Computed values

Calculations on AgMgSbO4 (I-4) with hybrid DFT (HSE06) yield a calculated direct gap E_g,dir of 2.946 eV.